Simulation summary

a-SiC:H with 42 at.% H (modeled as Si$_{40}$C$_{44}$H$_{60}$), reaction Si-CH3 + H2S → Si-SH + CH4 of one molecule with one Si-CH3 bond, at one Si–C bond, 1.87 Å long, picked to give a low transition state, the attacked Si bound to 1 H and 3 C and the leaving C bound to 3 H and 1 Si at 107°, 112° and 114° to the bond
functional: r²SCAN on r²SCAN+rVV10 geometries
remark: not checked against measurements; the glass is a bond-switching model
energy of the molecular precursor state relative to the gas-phase molecule plus the empty glass: 0.29 eV

hydroxylated (001) surface of anatase TiO$_{2}$ with 4.7 terminal OH groups per nm², O atom (in HO2; bonded to H and O, and to Ti of the surface; donating an H bond to O) of the adsorbed product of the step OH* + H2O2 → OOH* + H2O, adsorption density 0.78 nm⁻²
functional: PBEsol ΔSCF on r²SCAN+rVV10 geometries
remark: the real surface's full reconstruction is left out; the product may have lower forms; less sure, as electrons probably drifted into a level that the hole pulls down
O 1s binding energy (referenced to the vacuum level of the adsorbate-free surface, calibrated to one measured line): 539.22 eV
O 1s binding energy shift relative to the substrate peak: 3.53 eV